Calculated properties

The reaction SiMe3(NHSiMe3) → SiMe3* + NHSiMe3* (dissociative adsorption) on bare TiN(100) (1.16 nm² cell) was studied in r2SCAN+rVV10 (remark: not checked against measurements; its electronic state is in doubt), where its adsorption energy before reaction (negative if bound) equals -1.00 eV, its reaction energy (from the separated reactants to the product) equals -0.62 eV and its reaction energy (from the separated reactants to the product, at the best site found) equals -1.02 eV.
Within r2SCAN+rVV10, a (001) slab in vacuum with 6 cation layers cleaved from bulk α-PbO$_{2}$-type SnO$_{2}$ (space group Pbcn) (hkl for a 4.7 × 5.7 × 5.2 Å cell, 2×1 in-plane cell, +3 HF per face per 54 Å²) (remark: not checked against measurements) is found to have a mean bond length in cation layer 1 (counted from the surface, mean of both faces) of 2.043 Å, a mean bond length in cation layer 2 (counted from the surface, mean of both faces) of 2.060 Å and a mean bond length in cation layer 3 (counted from the surface, mean of both faces) of 2.064 Å.
Within r2SCAN+rVV10, the band of the N-H stretch of hydrogen-bonded NH bonded to two Si (one mode per cell) at the reacting site after the step O-H* + Hf(NMe2)4 → O-Hf(NMe2)3* + HNMe2 on β-Si3N4(0001) with 6.0 OH and 6.0 NH per nm² (1.5 nm² cell) (remark: not checked against measurements; the product may have lower forms) is found to have an infrared intensity (per cell, field normal to the surface) of 48 km/mol.
Within r2SCAN ΔSCF on r2SCAN+rVV10 geometries, a surface Hf atom (bonded to 5 O, F and H; 3.4 Å below the adsorbate-free surface's top heavy atom) beside intact adsorbed SiHMe3 on amorphous HfO$_{2}$ with a surface fluorine density of 6.7 nm⁻² (at a coverage of 0.84/nm²) (remark: its lab check passed, but had no case like this; one small patch, and a learned potential made the glass; the surface is metastable, as it has a lower form; its calibration, in a metal, may not carry over; less sure for a transition metal in a compound) is found to have a core-level Hf 4f7/2 binding energy (from the vacuum level of the adsorbate-free surface, calibrated to one measured line) of 22.51 eV.
A Si atom (bonded to 2 Si at 2.35 to 2.48 Å and 1 Ge at 2.40 Å; 2.1 Å from the defect's centre; 6.3 Å into the Si0.5Ge0.5 from the interface) at a Ge vacancy (charge 0; 4.9 Å into the Si0.5Ge0.5 from the interface) in a stack of pseudomorphic Si$_{0.5}$Ge$_{0.5}$/Si(001) was studied in PBEsol ΔSCF on HSE06 geometries (remark: atoms' shifts narrowly missed their lab check; one small model of the interface; the frozen core made Si's shifts 12% too large in test molecules), where its core-level Si 2p binding-energy shift (relative to the mean line inside the Si0.5Ge0.5 without the defect) equals -0.08 eV, its initial-state part of the Si 2p shift (relative to the mean line inside the Si0.5Ge0.5 without the defect) equals 0.33 eV and its final-state (screening) part of the Si 2p shift (relative to the mean line inside the Si0.5Ge0.5 without the defect) equals -0.41 eV.
The complex formed by substitutional iron on the gallium site and substitutional carbon on the oxygen site (FeGa–CO) in monoclinic gallia (lowest-energy structure taken separately for each charge) was studied in DD-r2SCAN (remark: the pair may not be bound; not checked against measurements), where its transition level above valence band (0/-1) equals 4.03 eV, its pressure coefficient of the transition level's height above the valence band (0/-1) equals 0 meV/GPa and its pressure coefficient of the transition level's depth below the conduction band (0/-1) equals 45 meV/GPa.
Within HISS, an O vacancy near the interface of amorphous HfO2 on monolayer MoS2 (4.3 Å into the amorphous HfO2 from interface 2, at a site bonded to 4 Hf, Fermi level at the VBM of monolayer MoS2, against O2 molecules) (remark: one site in one model; not checked against measurements) is found to have a formation energy (charge +1) of 2.75 eV.
the reaction AlH2(Cp)* → AlH2* + (Cp)* on Al/Co-terminated CoAl(110) was studied in rev-vdW-DF2 (remark: this method missed its lab check; an adsorbate's ring lies on the surface, and has nearly left its metal; the program warned about an electronic state), where its activation barrier from the adsorbed reactant equals 0.64 eV.
A C atom (in C6H17HfN2O2; bonded to 3 H and N; one of 2 alike) of the adsorbed product of the step O-Hf(NEtMe)3* + H2O2 → O-Hf(NEtMe)2(OOH)* + HNEtMe (earlier: Hf(NEtMe)4 binds at O-H and loses NEtMe as HNEtMe) on α-cristobalite SiO$_{2}$(101) with 4.9 Q³ silanols/nm² (at a coverage of 0.61/nm²) was studied in HSE06 ΔSCF on r2SCAN+rVV10 geometries (remark: not checked against measurements; the product may have lower forms), where its core-level C 1s binding-energy shift (relative to C bonded to 3 H and N in gaseous Hf(NEtMe)4, a mean over 4 such atoms) equals -0.17 eV.
a Si vacancy with added H near the interface of HfO$_{2}$ on Si(001) (interface 1 (HfO$_{2}$ on the upper Si(001) face), 3.1 Å into the Si) was studied in DFT (r2SCAN) (remark: one site in one model; the passivant doesn't stay bonded at the defect; includes a wider rearrangement of the stack; the defect moves or rebonds away from this site; its depth differs with its charge; the same calculation in HSE06 missed its lab check), where its transition level above valence band of Si (+2/+1) equals 0.49 eV, its transition level above valence band of Si (+2/0) equals 0.40 eV and its transition level above valence band of Si (+1/-1) equals 0.42 eV.
AlSb (F-43m) with Mg on 1.56% of the Al sites (2.7×10²⁰ cm⁻³) (periodic array of neutral dopants, at the undoped r2SCAN+rVV10 lattice, no spin-orbit coupling) was studied in LAK on r2SCAN geometries (remark: not checked against measurements), where its band velocity relative to the undoped band's (corrected for the array's band folding, at the Fermi surface) equals 0.94, its spectral weight kept by the unfolded band (at the Fermi surface) equals 90 %, its share of the band on Mg (at the Fermi surface) equals 0.5 % and its share of the band on the replaced atom before doping (at the Fermi surface) equals 0.2 %.
Within rev-vdW-DF2, N$_{2}$H$_{4}$ on Ru(0001) with 1.9 chd nm⁻² preadsorbed (1.59 nm² cell, chd: 1,3-cyclohexadiene) (remark: this method missed its lab check on clean surfaces) is found to have an adsorption energy (negative if bound) of -1.25 eV.